Calculated properties

Q: What does PBEsol on HSE06 geometries give for tungsten replacing gallium (W_Ga) in InGaZnO4 (P2/m) (Ga and Zn ordered in rows, charge +2, spin 1/2, about Cs symmetry, nucleus: W with 5 O at 1.84 to 2.11 Å, part of the defect and with the most spin) (remark: sensitive to the k-mesh)?
A: The Voronoi spin population of the atom is 0.552 electrons.

Q: What does r2SCAN on HSE06 geometries give for the sulfur-niobium pair (S_O–Nb_Hf) in monoclinic HfO2 (P21/c) (charge 0, spin 1/2, on the O site with 3 Hf at a mean 2.08 Å, about C1 symmetry, nucleus: S with 1 Nb at 2.31 Å and 2 Hf at 2.38 to 2.53 Å, part of the defect, 2.31 Å from the atom with the most spin)?
A: The Voronoi spin population of the atom is 0.029 electrons.

Task: estimate the DD-PBE0 on HSE06 geometries result for the hafnium-carbon pair (Hf_Si–C_Si) in β-Si3N4 (charge +1, spin 1/2, about C1 symmetry, nucleus: Si with 4 N at 1.73 to 1.74 Å, 1.73 Å from the atom with the most spin).
Answer: Voronoi spin population of the atom 0.009 electrons

Q: What does DD-PBE0 on HSE06 geometries give for the zirconium-sulfur pair (Zr_Si–S_O) in α-quartz SiO2 (P3221) (charge -1, spin 1/2, about C1 symmetry, nucleus: Si with 4 O at 1.60 to 1.62 Å, 5.05 Å from the atom with the most spin)?
A: The Voronoi spin population of the atom is 0.002 electrons.